| Crystal | Symmetry | Case | Method | Result | expt. |
|---|---|---|---|---|---|
| In2PSb | P3m1 | - | PBE+D3 | density of states N(E) averaged over approximately EF ± 0.2 eV 0.049 states/eV per atom | - |
| hexagonal vanadium diboride | - | - | r²SCAN+rVV10 | density of states N(E) averaged over approximately EF ± 0.2 eV 0.378 states/eV per atom; average electron speed at the Fermi level 5.096 10⁵ m/s; GH 259.2 GPa; Young's modulus E in the Hill approximation 603.7 GPa; c11 727.1 GPa; c12 123.2 GPa | Young's modulus 510 GPa |
| orthorhombic Nb2AsP | No. 44 | - | revTPSS | density of states N(E) averaged over approximately EF ± 0.2 eV 0.164 states/eV per atom | - |
| hexagonal HfWN2 | No. 187 | at a pressure of 4 GPa | PBEsol | density of states N(E) averaged over approximately EF ± 0.2 eV 0.360 states/eV per atom; average electron speed at the Fermi level 2.879 10⁵ m/s | - |